{"compound": "monoclinic HfO2", "space_group": "P21/c", "system": "Ba_Hf-F_O pair, -3 charge state, on the oxygen site with 3 hafnium neighbors between 2.04 and 2.14 Å", "method": "r2SCAN", "remark": "such values missed their lab check", "O 1s E_B(defective) − E_B(pristine) in the initial-state picture for an atom 2.5 Å from the defect centre [eV]": -1.02, "O 1s E_B(defective) − E_B(pristine) in the initial-state picture for an atom 2.7 Å from the defect centre [eV]": -0.88, "O 1s BE shift vs. the defect-free crystal in the initial-state approximation (single atom 2.9 Å from the defect centre, 3rd highest in value of 3 environments at this distance) [eV]": -0.78, "initial-state O 1s core-level shift (ΔBE) from pristine bulk for one atom in the shell 2.9 Å from the defect center, ranked 2nd of the shell's 3 site classes by decreasing value [eV]": -0.66, "initial-state O 1s core-level binding-energy shift relative to the perfect crystal (single atom 2.9 Å from the defect center, highest value among 3 inequivalent sites at that distance) [eV]": -0.23, "O 1s E_B(defective) − E_B(pristine) in the initial-state picture for an atom 3.0 Å from the defect centre [eV]": -0.90}